| compound | symmetry | case | method | remark | result |
|---|---|---|---|---|---|
| (111) superlattice composed of the perovskites SrTiO3 and SrHfO3 | - | 1 and 1 cation planes in turn, stress-free, space group P21/c | r²SCAN+rVV10 | not checked against measurements | mean bond length of Sr 2.734 Å; shortest bond of Sr 2.544 Å; effective coordination number of Sr 10.0; largest displacement of Sr from its ideal site 0.07 Å; mean bond length of Hf 2.066 Å; shortest bond of Hf 2.066 Å |
| the reaction TiF3* → TiF2* + F* on Si-terminated C49-TiSi2(021) (axes a < c < b) | - | - | RPBE//rev-vdW-DF2 | the surface itself rearranges | activation barrier from the adsorbed reactant 0.60 eV |
| RhAl | Pm-3m | antiphase boundary on (110), with a shift of 1/2[1-11], after sliding sideways from the ideal structure | r2SCAN | this method missed its lab check | fault energy 744 mJ/m² |
| interstitial H in a non-crystalline In-Ga-Zn mixed oxide (In:Ga:Zn = 1:3:2 by moles of metal) | - | 168-atom sample no. 3 | HISS | a learned potential made the glass; the activation energy is too high, to judge by measurements; the highest saddle's energy is only estimated | long-range migration barrier from the deepest site (charge +1) 1.91 eV |